rhombohedral Al$_{2}$Ca$_{2}$Zn$_{15}$ (space group No. 166) by r2SCAN -> absorption of a small sphere in water (400 to 700 nm) 7.6 μm²/μm³, absorption of a small sphere in water (700 to 1350 nm) 3.3 μm²/μm³
ThCr2Si2-type As$_{2}$LaPd$_{2}$ by r2SCAN -> absorption of a small sphere in water (400 to 700 nm) 19 μm²/μm³, absorption of a small sphere in water (700 to 1350 nm) 6.6 μm²/μm³
monoclinic RuS$_{8}$Ti$_{4}$ (space group No. 12) by r2SCAN -> absorption of a small sphere in water (400 to 700 nm) 15 μm²/μm³, absorption of a small sphere in water (700 to 1350 nm) 7.5 μm²/μm³
orthorhombic SbSe$_{3}$Y$_{4}$ (space group No. 65) by r²SCAN+rVV10 -> absorption of a small sphere in water (400 to 700 nm) 22 μm²/μm³, absorption of a small sphere in water (700 to 1350 nm) 18 μm²/μm³
Ga3Bi2 (space group R-3c) by r²SCAN+rVV10 -> absorption of a small sphere in water (400 to 700 nm) 10 μm²/μm³, absorption of a small sphere in water (700 to 1350 nm) 3.4 μm²/μm³
tetragonal Cu$_{2}$Sc (space group No. 139) by r2SCAN -> absorption of a small sphere in water (400 to 700 nm) 15 μm²/μm³, absorption of a small sphere in water (700 to 1350 nm) 7.7 μm²/μm³
hexagonal Au$_{6}$La$_{2}$Sr (space group No. 191) by r2SCAN -> absorption of a small sphere in water (400 to 700 nm) 30 μm²/μm³, absorption of a small sphere in water (700 to 1350 nm) 7.2 μm²/μm³
tetragonal AuGa$_{2}$IrSr (space group No. 129) by r2SCAN -> absorption of a small sphere in water (400 to 700 nm) 22 μm²/μm³, absorption of a small sphere in water (700 to 1350 nm) 4.9 μm²/μm³
rhombohedral Mg$_{2}$Pd$_{2}$Zn$_{15}$ (space group No. 166) by r2SCAN -> absorption of a small sphere in water (400 to 700 nm) 10 μm²/μm³, absorption of a small sphere in water (700 to 1350 nm) 2.4 μm²/μm³
Pd8Cu2In (space group C2/m) by r2SCAN -> absorption of a small sphere in water (400 to 700 nm) 18 μm²/μm³, absorption of a small sphere in water (700 to 1350 nm) 4.0 μm²/μm³
Y3Mg3RhPt2 (space group P-62m) by r2SCAN -> absorption of a small sphere in water (400 to 700 nm) 21 μm²/μm³, absorption of a small sphere in water (700 to 1350 nm) 5.5 μm²/μm³
orthorhombic Ge$_{2}$MoPt$_{2}$Si (space group No. 26) by r2SCAN -> absorption of a small sphere in water (400 to 700 nm) 8.9 μm²/μm³, absorption of a small sphere in water (700 to 1350 nm) 3.8 μm²/μm³
Sr2PtAg3 (space group Cm) by r2SCAN -> absorption of a small sphere in water (400 to 700 nm) 24 μm²/μm³, absorption of a small sphere in water (700 to 1350 nm) 8.2 μm²/μm³
cubic AlIrNiSc (space group No. 216) by r2SCAN -> absorption of a small sphere in water (400 to 700 nm) 19 μm²/μm³, absorption of a small sphere in water (700 to 1350 nm) 7.4 μm²/μm³
tetragonal BaGe$_{2}$PtZn (space group No. 119) by r2SCAN -> absorption of a small sphere in water (400 to 700 nm) 17 μm²/μm³, absorption of a small sphere in water (700 to 1350 nm) 8.3 μm²/μm³
monoclinic In$_{4}$IrS$_{2}$ (space group No. 12) by r²SCAN+rVV10 -> absorption of a small sphere in water (400 to 700 nm) 14 μm²/μm³, absorption of a small sphere in water (700 to 1350 nm) 6.8 μm²/μm³